DFT results

Mn2IrO4 (space group Imma), 46% unlike-species pairs, Imma ordering by PBEsol (remark: not the ground state) → magnetic moment per atom 1.29 μB per atom
FeCoPt2 (space group P4/mmm) by r2SCAN → magnetic moment per atom 1.46 μB per atom
CoPtBr6 (space group C2/m), AFM stacking of FM (110) layers by HSE06 → magnetic moment per atom 0.00 μB per atom
La2NiSnO6 (space group P4/mmm), at p = 6 GPa by PBEsol → magnetic moment per atom 0.05 μB per atom